First-principles data

1. NbRu3O8 (Cmmm): WC density of states within about 0.4 eV of the Fermi level 0.542 states/eV per atom
2. Ti12In2TlSn (P-6m2): DFT-r2SCAN density of states within about 0.4 eV of the Fermi level 1.070 states/eV per atom
3. BaSr2Ge3O9 (P4/mmm), +3% (110) biaxial strain: r²SCAN+D3(BJ) density of states within about 0.4 eV of the Fermi level 0.164 states/eV per atom
4. Ge2C (P3m1): DFT-PBEsol density of states within about 0.4 eV of the Fermi level 0.148 states/eV per atom